formula, symmetry, functional, result
NiAuTe, P1, r²SCAN+rVV10, calculated electronic band gap 0.00 eV
Ba2Fe3O8, "I-42m, #121", hybrid DFT (HSE06), net spin moment 0.00 Bohr magnetons per atom
Zn3Mn2V5, "Pmmm, #47", DFT (r2SCAN), enthalpy of formation -0.11 eV atom⁻¹
double perovskite strontium aluminum tantalate, -, hybrid DFT (HSE06), calculated electronic band gap 5.23 eV
CuYLa2O5, "Pmmm, #47", DFT (r2SCAN), D_calc 5.86 g/cm³; E_hull (compound itself excluded from the hull) 217 meV/atom; E_coh per atom 6.35 eV atom⁻¹
NiIr2O5, Cmc21, r²SCAN+U, atomic volume 10.4 Å^3/atom
Sc2LiO3, "Immm, #71", DFT (r2SCAN), net spin moment 0.00 Bohr magnetons per atom
Pb2F3, "Pm, #6", r²SCAN+rVV10, atomic volume 17.4 Å^3/atom
RuAg4O5, "P-1, #2", DFT (r2SCAN), atomic volume 13.7 Å^3/atom
L12 Co3V, -, DFT (r2SCAN), enthalpy of formation -0.04 eV atom⁻¹
PtRh3Co12, "Imm2, #44", revTPSS, D_calc 10.95 g/cm³; density of states at the Fermi level 0.85 per eV per atom
ZnGeSb2, "Pna2_1, #33", r²SCAN+rVV10, atomic volume 28.1 Å^3/atom